DFT results

Compound  Space group  System  Method  Calculated energy gap [eV]  measured
Al5P2As2Sb  R3m, rhombohedral  -  DFT-PBEsol  0.24  -
Cu4TiTe4  I-42m, tetragonal  external pressure of 4 GPa  DSH  1.76  -
InB3N4  P-43m, cubic  external pressure of 3 GPa  DFT-HSE06  4.66  -
AgMnInS3  P1, triclinic  ε_biax = -1% in the (001) plane  GW (G0W0@r²SCAN)  1.56  -
W5Al  P4/mmm, tetragonal  in the Cr5Al lattice  DFT-HSE06  0.00  -
antifluorite dicalcium stannide  -  uniaxially strained by +2% along [001]  DD-RSH-CAM  0.94  unstrained Ca2Sn (Pnma): band gap 0.9 eV (298 K, from conductivity slope or optical absorption edge, not stated which)
Cu2SnTe3  Imm2  +2% biaxial strain in the (010) plane  AM05  0.00  -
Cu2SiTe3  Cmc21, orthorhombic  -  DFT-r2SCAN  0.44  -